At the r²SCAN level, Ba3C (space group Cmme, orthorhombic) shows a theoretical density of 4.231 g/cc, an average nearest-neighbor distance of 3.011 Å, a lattice parameter along the a axis of 7.149 Å, a unit cell dimension b of 22.92 Å, a lattice constant c of 4.063 Å and a mean bond length between the C site and its 4 nearest neighbours of 2.693 Å.

At the r²SCAN level, Ca3Ir2O6 (space group R-3c) shows a theoretical density of 7.333 g/cc, an average nearest-neighbor distance of 2.136 Å, a lattice parameter along the a axis of 8.925 Å, a lattice constant c of 11.83 Å and a mean bond length between the Ir site and its 6 nearest neighbours of 2.093 Å.

According to RPA@r2SCAN, CuAu3 (space group I4/mmm, tetragonal) has a relative energy E_rel (reference: Pm-3m structure) of 0.12 meV per atom.

At the r²SCAN level, neptunium (space group P4/nmm, tetragonal) (biaxial ε_∥ = +3%, (001) plane) shows a lattice parameter along the a axis of 4.708 Å, a lattice constant c of 3.371 Å, a theoretical density of 21.08 g/cc, an average nearest-neighbor distance of 2.566 Å, a shortest Np nearest-neighbour distance of 2.566 Å and a maximum distance from Np to its first-shell neighbors of 2.566 Å. Experimentally, unstrained Np (β (Ad), P4/nmm) has a = 4.9, c = 3.39 Å (form stable at 278-540 C). Experimentally, unstrained Np (β, tetragonal, P4/nmm) has a density of 19.36 g/cm³ (phase stable 553-850 K).

At the WC level, KRb3Li4Te4 (space group I4mm) shows an electron effective mass m* of 0.23 m_0.

At the GFN1-xTB (tight binding) level, Ir7Hf (space group Fm-3m, cubic) shows a bulk modulus B of 162 GPa.

According to r²SCAN, PbCd2SiP4 (space group I-42m, tetragonal) (in the unit cell of Cd2PbSiAs4) has an average nearest-neighbor distance of 2.465 Å and a mean bond length between the P site and its 4 nearest neighbours of 2.607 Å.

At the PBEsol+U+SOC level, SnFeCaSrO6 (space group F-43m, cubic) shows a mean density of states in a window of roughly ±0.2 eV centred on E_F of 0.322 states/eV per atom, a max. atomic spin moment m_s of 3.963 Bohr magnetons and a largest absolute orbital contribution to an atom's magnetic moment of 0.013 Bohr magnetons.

According to HSE06+D3, HfSn2Se6 (space group R-3) has a theoretical band gap of 1.0 eV.

According to DFT-LDA, Ga2In2P3As (space group Pm, monoclinic) (remark: doubtful: the gap is so narrow that the bands may be crossed or inverted) has a theoretical direct band gap of 0.130 eV.

According to r²SCAN, Ti9O17 (space group P-1, triclinic) (biaxial ε_∥ = -1%, (010) plane) has a maximum distance from O to its first-shell neighbors of 2.159 Å and an ε_zz (z normal to the (010) plane) of 0.735 %.

According to r2SCAN+D3(BJ), AuAgB2O4 (space group C2, monoclinic) has a volume of 13 Å³/atom.

According to PBEsol+SOC, Mn3Si (space group Pm-3n) has a magnetic moment of 0.4 Bohr magnetons per atom.

At the rSCAN level, 1T-TiS2 (space group P-3m1) (remark: doubtful: it includes the strain energy of another functional's geometry) shows a relative energy E_rel (reference: C2/m structure) of -175.8 meV per atom.

According to GGA-PBEsol, ZnBa3P2O (space group P4/mmm, tetragonal) (1.5 GPa) has a volume of 29 Å³/atom.

At the r²SCAN level, Cu7CdO8 (space group P3m1, trigonal) shows a volume of 12 Å³/atom.

According to vdW-DF, CoIrHfSc (space group F-43m, cubic) (remark: doubtful: it includes the strain energy of another functional's geometry) has a heat of formation of -0.8 eV per atom.

At the GW (G₀W₀@PBEsol) level, PtHf2S2Se4 (space group Cm, monoclinic) (uniaxially strained by -2% along [001]) shows a theoretical band gap of 1.4 eV.

According to GGA-PBEsol, NiVSb2 (space group P63/mmc) has a C33 of 208.3 GPa, a C44 of 95.27 GPa, an isotropic Poisson ratio (VRH) of 0.296, a polycrystalline longitudinal sound velocity of 5.013 km/s, a S-wave velocity of the polycrystalline material of 2.700 km/s and an elastic-constant Debye temperature T_D of 343.0 K.

According to rev-vdW-DF2, Pt2Zr2Se7Te (space group P3m1, trigonal) has a heat of formation of -0.9 eV per atom.

According to GGA-PBEsol, FeGe2 (space group I4/mcm) (+3% uniaxial strain along [100]) has a magnetic moment of 0.4 Bohr magnetons per atom.

According to HSE, yttrium zirconate (space group Fd-3m, cubic) (uniaxially strained by +3.6% along [001]) has a theoretical density of 5.364 g/cc, an average nearest-neighbor distance of 2.138 Å, a shortest Y nearest-neighbour distance of 2.282 Å, a maximum distance from Y to its first-shell neighbors of 2.526 Å and a mean lateral strain ε_lat of -0.826 %.

According to r2SCAN+D3(BJ), C6H4BCl3N2Se (space group C2/m, monoclinic) has a shortest C nearest-neighbour distance of 1.078 Å and a maximum distance from C to its first-shell neighbors of 1.443 Å.

According to LDA (VWN), Sr2SeI2 (space group R-3m) has a harmonic mean of the directional hole effective masses of 0.745 m_0.